Computed values

r2SCAN+rVV10 run on MFM capacitor at V = 0 (film: Pca21 Hf0.5Zr0.5O2 (001), both electrodes: RuO2 (100) with O termination), 8 cation planes thick, ordered alloy, rutile RuO2 strained to fit the film, abrupt single-domain model, polarization counted from cubic fluorite, with 1/2 N added for each outermost cation at its top interface, polarized away from the top interface, planes counted from the interface that the polarization points away from (remark: not checked against measurements) finished: average atoms-in-molecules (AIM) charge per cation in cation layer 7 = 2.66 e, average atoms-in-molecules (AIM) charge per cation in cation layer 8 = 2.62 e